r2SCAN+rVV10 predicts that CoCp2 adsorbed on bare β-Si3N4(0001) (coverage 0.67 per nm², intact) (remark: partly dissociated, with a bond stretched by over 18%; the surface is metastable, as it has a lower form) has an adsorption-induced deformation energy of the surface of 2.40 eV, a deformation energy of the adsorbate of 6.15 eV, an interaction energy between the deformed adsorbate and the deformed surface of -12.75 eV and an E_ads,nl (nonlocal dispersion part of the adsorption energy) of -0.75 eV.

r2SCAN+rVV10 predicts that SiMe2(NMe2)2 adsorbed on amorphous HfO2 with 6.7 F per nm² (coverage 0.84 per nm², intact) (remark: one small patch, and a learned potential made the glass; the surface is metastable, as it has a lower form) has an adsorption-induced deformation energy of the surface of 0.60 eV, a deformation energy of the adsorbate of 0.72 eV, an interaction energy between the deformed adsorbate and the deformed surface of -3.32 eV and an E_ads,nl (nonlocal dispersion part of the adsorption energy) of -0.79 eV.